Simulation summary

At the DFT-PBEsol level, In2Ga5P7 (space group R3m) shows a K_0 of 78 GPa. At the RPA@r2SCAN level, BaPbNb2N2O4 (space group I4mm) (remark: doubtful: the cell and its end members may not have kept one structure) shows a mixing energy relative to PbNbNO2 and BaNbNO2 in the I4cm structure of 0.494 meV atom⁻¹. According to DFT (LDA), TaVIr2 (space group I-4m2) (keeping the TaCoIr2 lattice) has an electronic DOS in a window of about ±0.2 eV centered on the Fermi energy of 0.895 states/eV per atom and a mean Fermi velocity ⟨v_F⟩ of 3.498 10⁵ m/s. At the DFT-PBEsol level, Rh4As4SO3 (space group Cm) shows a m_e* of 0.66 m₀. According to DFT-PBEsol, CsK2AsO4 (space group I-42m) (at 10 GPa) has a theoretical VBM–CBM gap of 4.3 eV. According to PET-MAD-S 1.6+D3(BJ) (machine-learned potential), ordered Li3Sb0.5As0.5 (space group P4/nmm) (2/2 SL) has a K_0 of 38 GPa. According to DFT (LDA), rock-salt VC (space group Fm-3m) (+3.38% shear strain between [110] and [001]) has an electronic DOS in a window of about ±0.2 eV centered on the Fermi energy of 0.548 states/eV per atom and a mean Fermi velocity ⟨v_F⟩ of 4.752 10⁵ m/s. According to DFT-PBEsol, Hf3BN (space group R3m) has a stiffness matrix element C44 of 38.85 GPa, a Drude plasma energy ħω_p averaged over directions of 3.162 eV, a free-carrier plasma energy in the ab plane of 3.245 eV, a c-axis Drude plasma frequency of 2.990 eV, a (ρλ)_avg over directions of 17.86 10⁻¹⁶ Ω m² and a basal-plane ρλ of 17.21 10⁻¹⁶ Ω m². At the BEEF-vdW level, ordered NaCl0.5Br0.5 (space group R-3m) shows an atomic volume of 25 Å³ per atom. According to DFT-HSE06, Mg3Be3Se4Te2 (space group P3m1) has an atomic volume of 23 Å³ per atom. At the DFT-PBEsol level, GeSi11 (space group P-4m2) shows a lowest optical phonon frequency at Γ (imaginary shown as negative) of 85.34 1/cm, an average lattice thermal conductivity at 300 K of 59.12 W/m-K, a basal-plane (⊥ c) lattice thermal conductivity at T = 300 K of 69.51 W/m-K, a lattice contribution to the c-axis thermal conductivity at 300 K of 38.33 W/m-K and an average lattice thermal conductivity of the isotopically pure crystal at 300 K of 63.10 W/m-K. According to DFT-r2SCAN, Al3GaC2O2 (space group Fmm2) ([010] axis strained uniaxially by +0.8%) has a unit-cell parameter a of 6.557 angstrom, a b-axis length of 6.680 angstrom, a c lattice constant of 8.367 angstrom, a calculated density of 3.746 g/cc, a mean NN distance of 1.914 angstrom and a shortest Ga–neighbor distance in the first coordination shell of 1.905 angstrom. At the DFT (LDA) level, Si2CSn (space group Fmm2) shows a theoretical VBM–CBM gap of 0.0 eV. According to HISS+SOC, Ga3AlP3Sb (space group R3m) (keeping the Ga3AlP3As lattice) has a theoretical lowest direct bandgap of 0.897 eV. At the Hartree-Fock level, MgCdSi2Sb2As2 (space group C2) shows a K_0 of 59 GPa. According to DFT-r2SCAN, Ag2Cu (space group P6_3/mmc) has a ρ × λ parallel to the c axis of 8.832 10⁻¹⁶ Ω m².